bilayer of PtSSe (S-Pt-Se from the bottom) sliding from AbC AbC to AbC BcA stacking, sites labeled bottom to top, uppercase for anions and lowercase for cations | HSE06-D3(BJ) on r2SCAN+rVV10 geometries (remark: not checked against measurements) | change in the electrostatic potential step (top vacuum minus bottom vacuum): 70.7 mV | out-of-plane 2D switchable polarisation (magnitude of ΔP_z/2): 0.313 pC/m